{"formula": "lanthanum and tungsten co-doped HfO2, monoclinic P21/c polymorph, 12.5% and 6.25% of cation sites respectively", "case": "0 GPa, Hf26La4W2O64 quasirandom supercell, single configuration", "xc": "PBEsol", "remark": "the monoclinic phase is strongly distorted", "mean static permittivity (at fixed strain)": 26.8, "lowest principal static permittivity (at fixed strain)": 18.8, "middle principal static permittivity (at fixed strain)": 29.1, "highest principal static permittivity (at fixed strain)": 32.4}
{"formula": "a-InZnO (In:Zn = 1:1)", "case": "O atom (bonded to 3 In; to 4 In without the defect; 3.47 Å from the defect) at an O vacancy (charge 0; the missing O was bonded to 3 In and 1 Zn; nearest metals In at 2.0 Å, In at 2.4 Å, Zn at 2.6 Å, In at 2.8 Å and Zn at 3.4 Å)", "xc": "r2SCAN", "remark": "not checked against measurements; a learned potential made the glass; with the core hole its sign may differ", "initial-state O 1s binding-energy shift (relative to its element's mean in the defect-free film) [eV]": 0.14, "initial-state O 1s binding-energy shift (relative to the same atom without the defect) [eV]": -0.59}
{"formula": "bare NiAl(110)", "case": "Si atom (bonded to 2 Ni and Al of the surface) of reacted SiI4 (split into Si (on Al and Ni) and 4 × I (on Al and Ni)), coverage 1.08 per nm²", "xc": "r2SCAN ΔSCF on r2SCAN+rVV10 geometries", "remark": "its lab check passed, but had no case like this; other products may be lower", "core-level Si 2p3/2 binding energy (from the Fermi level, calibrated to one measured line) [eV]": 98.58}
{"formula": "Ti(CH3)Br3* → TiBr3* + CH3* step on the Al-terminated (110) facet of γ-TiAl", "xc": "harmonic transition-state theory on optB88-vdW//rev-vdW-DF2", "remark": "the same calculation in rev-vdW-DF2 missed its lab check on barriers", "log10 of the forward rate constant in s⁻¹ (200 °C)": 7.5, "log10 of the forward rate constant in s⁻¹ (300 °C)": 8.6, "log10 of the forward rate constant in s⁻¹ (400 °C)": 9.4, "log10 of the backward rate constant in s⁻¹ (300 °C, per site at unit coverages)": 9.3}
{"formula": "SiO2/Si3N4 interface", "case": "Si dangling bond (backed by two N and one O) (charge -1; 0.2 Å into the amorphous Si3N4 from the interface; nearest its centre are Si at 0.0 Å, O at 1.7 Å and N at 1.7 Å) in a stack", "xc": "PBEsol on HSE06 geometries", "remark": "atoms' shifts narrowly missed their lab check; one small model of the interface", "initial-state Si 2p binding-energy shift caused by the defect (one atom 3.3 Å from the defect's centre, the higher in value of 2 sorts there) [eV]": -0.78, "initial-state Si 2p binding-energy shift caused by the defect (mean over 2 atoms 3.4 Å from the defect's centre) [eV]": -0.26, "initial-state O 1s binding-energy shift caused by the defect (one atom 3.5 Å from the defect's centre) [eV]": -0.32, "initial-state O 1s binding-energy shift caused by the defect (one atom 3.6 Å from the defect's centre) [eV]": -0.28}
{"formula": "intermetallic Pd3Ga7", "sg": "Im-3m", "expt.": "a = 8.76 Å (Ir3Sn7 type)", "xc": "r2SCAN", "lattice constant a [Å]": 8.777}
{"formula": "atomically smooth, adsorbate-free Al-terminated ScAl(100) with the CsCl structure", "case": "(1×1) slab", "xc": "r2SCAN", "relaxation of the top interlayer spacing (negative if it contracts) [%]": -9.5}
{"formula": "CH3CH2CHC adsorbed on Ru(10-15)", "xc": "RPBE//rev-vdW-DF2", "remark": "the same calculation in rev-vdW-DF2 missed its lab check", "formation energy (against CH4(g) and H2(g)) [eV]": 3.63}
{"formula": "CsCl-type RuAl(110) / about 10 Å of melt-quenched TaN / CsCl-type RuAl(110) junction", "case": "small samples, N = 3, lowest-energy one taken, film stack named from the bottom layer upward, close-packed directions parallel", "xc": "PBEsol", "remark": "the same calculation in r2SCAN missed its lab check; a learned potential made the glass", "rigid work of separation (at the weakest rigid cut) [J/m²]": 4.36, "relaxed work of separation (at the weakest rigid cut) [J/m²]": 4.19, "rigid work of separation (between the lower RuAl and the TaN) [J/m²]": 5.16, "rigid work of separation (between the TaN and the upper RuAl) [J/m²]": 4.87}
{"formula": "clean Si0.5Ge0.5(001)-2×1", "case": "band of the antisymmetric Si-Cl stretch of Cl bonded to Si (one mode per cell) at the reacting site after the step SiH2Cl2(g) → SiHCl2* + H* (at the two atoms of one dimer (bare Si and bare Si)), 2.5 nm² cell", "xc": "rev-vdW-DF2", "remark": "the product may have lower forms", "harmonic wavenumber [cm-1]": 533}
{"formula": "surface reaction SiH(CH3)3_ads → SiH(CH3)2_ads + CH3_ads over Co(0001)", "xc": "rev-vdW-DF2", "remark": "not checked against measurements", "reaction energy (each species adsorbed separately) [eV]": -1.09}
{"formula": "surface-mediated loss of the CH3N(CH2)CH2CH2N(CH3)CH3 ligand, Co(CH3N(CH2)CH2CH2N(CH3)CH3)* → Co* + CH3N(CH2)CH2CH2N(CH3)CH3*, on Al/Co-terminated CoAl(110)", "xc": "optB88-vdW//rev-vdW-DF2", "remark": "this method puts whole depositions too far uphill; the program warned about an electronic state", "reaction energy (each species adsorbed separately) [eV]": 0.48}
{"formula": "Al vacancy on the Al/Au-terminated (10-1) surface of P21/m AuAl", "case": "ideally truncated crystal, lowest-energy surface termination, cell angle beta of 92 degrees", "xc": "PBEsol + transition-state theory with r2SCAN vibrations", "remark": "the same calculation in r2SCAN missed its lab check on pure metals' adatoms; a lower path may exist; a lower form of the defect may exist; may depend on the cell's size; this ideal face wouldn't be stable in equilibrium", "log10 of the defect's own diffusion coefficient in cm²/s at 300 °C (across [010])": -12.1, "log10 of the surface mass-transport diffusivity δD in cm³/s at 100 °C (across [010], stoichiometric crystal)": -35.8, "log10 of the surface mass-transport diffusivity δD in cm³/s at 300 °C (across [010], stoichiometric crystal)": -26.6, "log10 of the surface mass-transport diffusivity δD in cm³/s at 400 °C (across [010], stoichiometric crystal)": -24.1}
{"formula": "bimolecular gas-phase insertion step SiF2 + BCl3 → BCl2SiClF2", "xc": "PW6B95-D3(BJ)//ωB97X-D3(BJ)", "remark": "the same calculation in ωB97M-V missed its lab check on activation energies", "activation enthalpy at 298 K (from separated reactants, singlet path) [kJ/mol]": 10.9}
{"formula": "In4AsP3", "sg": "P-43m", "case": "Ti(i), chemically ordered alloy, elemental reservoirs (Δμi = 0 for all species)", "xc": "r2SCAN+rVV10 with HSE06 band edges", "remark": "a lower state may be missing; not checked against measurements", "formation energy with Fermi level in mid gap [eV]": 0.79, "most stable charge with Fermi level in mid gap [e]": 2}
{"formula": "gas-phase dissociation SiMe2(NC4H8) → SiMe2 + NC4H8", "case": "ligand: pyrrolidino", "xc": "PBE0-D3(BJ)//ωB97X-D3(BJ)", "remark": "not checked against measurements", "bond dissociation energy at 0 K [eV]": 2.93}
{"formula": "fluorinated silicate glass (SiOF) containing 7 at.% F (Si36F8O68 cell)", "case": "reaction Si-O + HCl → Si-Cl + H-O of one molecule with one Si-O bond, in the product formed at one typical bond 1.6 Å long, which had 3 O and 1 F around the attacked silicon and 2 Si around the outgoing oxygen at 136° to the bond", "xc": "r2SCAN+rVV10", "remark": "the glass is a bond-switching model", "Bader charge of the attacked Si [e]": 3.20, "Bader charge of the leaving O [e]": -1.48, "Bader charge of the molecule's Cl [e]": -0.74, "Bader charge of the transferred H [e]": 0.67}
{"formula": "clean TiN(100)", "case": "tricarbonyl(trimethylenemethane)ruthenium adsorbed on a full inhibitor layer of aniline (bound by aniline → C6H6N* + ½ H2; 4.5 per nm²), 1.78 nm² supercell, gas pressure 10 Pa", "xc": "transition-state theory on rev-vdW-DF2//r2SCAN+rVV10", "remark": "not checked against measurements; its electronic state is in doubt; with estimated vibrations", "log10 of the equilibrium fractional coverage by the intact molecule, ignoring reactions (250 °C)": -11.1}
{"formula": "gaseous SeMe(nPr)", "xc": "PBE0-D3(BJ)", "shortest Se-C distance (centre to ligand) [Å]": 1.941, "longest Se-C distance (centre to ligand) [Å]": 1.953, "intrinsic atomic orbital charge on the central Se [e]": 0.13, "Bader charge on the central Se [e]": 0.16}
{"formula": "alpha-quartz silicon(IV) oxide", "case": "H(i), charge -1, atom: O with 2 Si at 1.58 to 1.75 Å, 3.3 Å from the defect", "xc": "PBEsol ΔSCF on r2SCAN geometries", "remark": "such values missed their lab check", "core-level O 1s binding-energy shift (relative to the perfect crystal) [eV]": -2.37}
{"formula": "3C-carborundum", "case": "W(C), charge state +4, off-site W (interstitial–vacancy-like), free-carrier scattering neglected, defect concentration 1×10²⁰ cm⁻³", "xc": "HSE06 (partly with r2SCAN force constants) + T-matrix and Boltzmann transport", "remark": "the same calculation in r2SCAN missed its lab check on dopants that give free carriers; the defect's scattering is probably a little low; may not be converged in the phonon mesh", "reduction of the lattice thermal conductivity at 300 K [%]": 81, "added thermal resistivity at 300 K [m K/kW]": 8.1}
{"formula": "Mo(110) slab with a p(2×1) array of O adatoms in threefold-coordinated hollows (½ monolayer)", "case": "surface Mo atom (bonded to 2 O and 10 Mo, and to O of the adsorbate; 1.1 Å below the adsorbate-free surface's top heavy atom) beside intact adsorbed tBuCOOH, surface coverage 0.89 nm⁻²", "xc": "r2SCAN+rVV10", "shortest bond length Mo-O [Å]": 2.04, "longest bond length Mo-O [Å]": 2.07, "shortest bond length Mo-Mo [Å]": 2.60, "longest bond length Mo-Mo [Å]": 3.19, "bond length Mo-O (to the adsorbate) [Å]": 2.40}
{"formula": "amorphous HfO2 with 6.7 OH per nm²", "case": "reaction OH* + BuNH2 → C4H10N* + H2O (BuNH2 = butylamine), 1.19 nm² cell, gas at 10 Pa", "xc": "transition-state theory on r2SCAN+rVV10", "remark": "this method missed its lab check on sticking probabilities; one patch of a glass that a learned potential made", "Arrhenius activation energy of the reaction from the adsorbed state (250 °C) [eV]": 1.17, "log10 of the prefactor of the reaction from the adsorbed state in s⁻¹ (250 °C)": 12.8, "log10 of the rate constant of the reaction from the adsorbed state in s⁻¹ (250 °C)": 1.5, "log10 of the reverse rate constant in s⁻¹ (250 °C)": 11.3, "log10 of the reaction probability per collision (250 °C)": -6.2}
{"formula": "tetragonal P42/nmc phase of HfO2 in which strontium replaces 6.25% of the cations, filling consecutive cation planes normal to the polar phase's b axis one at a time, and 3.12% of the oxygen atoms are removed for charge balance", "case": "variable-cell relaxation to zero stress, Hf30Sr2O62 supercell", "xc": "r2SCAN", "remark": "not checked against measurements; the tetragonal cell is distorted, and is tetragonal only on average", "shortest edge of the pseudocubic cell [Å]": 5.112, "middle edge of the pseudocubic cell [Å]": 5.128, "longest edge of the pseudocubic cell [Å]": 5.128}
{"formula": "bare W(110) slab", "case": "HfCl4 adsorbed on a full inhibitor layer of 2,2,6,6-tetramethyl-3,5-heptanedione (enol) (bound by Hthd → C11H19O2* + ½ H2; 1.3 per nm²), less one molecule per cell,, 1.48 nm² periodic slab model", "xc": "r2SCAN+rVV10", "remark": "not checked against measurements", "molecular adsorption energy (negative if bound) [eV]": -3.28}
{"formula": "a-InZnO (In:Zn = 1:3)", "case": "O atom (bonded to 1 In and 4 Zn; 3.32 Å from the defect) at an O vacancy holding one H (charge +1; as H on metal; the missing O was bonded to 1 In and 3 Zn; nearest metals Zn at 1.9 Å, Zn at 2.0 Å, In at 2.3 Å, Zn at 2.4 Å and Zn at 3.1 Å)", "xc": "HSE06 on r2SCAN geometries", "remark": "such values missed their lab check; a learned potential made the glass", "quadrupole coupling C_Q of ¹⁷O [MHz]": 2.33}
{"formula": "gaseous WO2F", "xc": "PBE0-D3(BJ)", "dipole moment [D]": 2.22, "HOMO energy [eV]": -8.05, "calculated HOMO-LUMO gap [eV]": 4.03, "zero-point energy [kJ/mol]": 20.7, "standard entropy at 298 K [J/(mol K)]": 316}
{"formula": "cuprite red copper oxide", "case": "v(O)-v(O) complex, q = 0", "xc": "r2SCAN", "remark": "the vacancy's electrons may be shared out unevenly", "Bader charge of Cu (mean over 6 atoms 1.9 Å from the defect's centre) [e]": 0.25, "Bader charge of Cu (mean over 2 atoms 3.3 Å from the defect's centre) [e]": 0.24, "Bader charge of O (mean over 6 atoms 3.3 Å from the defect's centre) [e]": -1.10, "Bader charge of Cu (mean over 6 atoms 3.5 Å from the defect's centre) [e]": 0.56, "Bader charge of O (mean over 2 atoms 5.3 Å from the defect's centre) [e]": -1.11}
{"formula": "an O vacancy with added 2 F near the interface of amorphous Al2O3 on amorphous InGaZn4O7", "case": "0.2 Å into the amorphous Al2O3 from interface 1", "xc": "TASK", "remark": "one site in one model; one charge is only metastable; the glass itself may hold the carrier; the same calculation in HSE06 missed its lab check", "transition level above valence band of amorphous InGaZn4O7 (+2/+1) [eV]": -0.50, "transition level above valence band of amorphous InGaZn4O7 (+2/0) [eV]": -0.22}
{"formula": "Pd diffusion along the Σ7 (321)[-111] symmetric tilt grain boundary in fcc Au", "xc": "PBEsol", "remark": "the same calculation in r2SCAN missed its lab check; may depend on the cell's width", "activation energy including any defect formation (along [1-45]) [eV]": 1.17, "activation energy in the easiest direction minus the bulk's [eV]": -0.70, "activation energy in the easiest direction minus the bulk's, plus the segregation energy [eV]": -0.66}
{"formula": "bare wurtzite ZnO(10-10)", "case": "reaction Zn(tfac)* + Htfac(g) → Zn(tfac)2* + H* (on O) (tfac = trifluoroacetylacetonate) at a top Zn atom (originally bonded to 3 O), 1.34 nm² cell", "xc": "r2SCAN+rVV10", "remark": "not checked against measurements; a state may be metastable; crowded by its periodic images", "reaction energy of the ligand's uptake [eV]": -1.75}
{"formula": "a-AlOF", "case": "reaction Al* + 3 F* + 3 Zn(C2H5)2(g) → Al vacancy + Al(C2H5)3(g) + 3 ZnF(C2H5)(g) at a top Al atom (originally bonded to 4 F and 2 O), restructured surface, 1.39 nm² supercell", "xc": "r2SCAN+rVV10", "remark": "this method missed its lab check on which materials etch; one site of one small amorphous model", "overall reaction energy per atom removed [eV]": 7.90}